We ran DFT-PBEsol on Co4 Nb2 Si4 Ta1 Ti1 (Pmm2, no. 25) and found that its mean separation ⟨d⟩ between niobium and its 12 closest neighbors is 2.643 Å. We ran DFT (r2SCAN) on Fe3 Nb2 Zn3 Zr4 (C2/m, no. 12) and found that its mean separation ⟨d⟩ between niobium and its 12 closest neighbors is 2.907 Å and its mean separation ⟨d⟩ between zirconium and its 12 closest neighbors is 2.924 Å. When TaNb3Pt12 (Fmm2) is calculated with DFT (r2SCAN), the mean separation ⟨d⟩ between niobium and its 12 closest neighbors is 2.805 Å.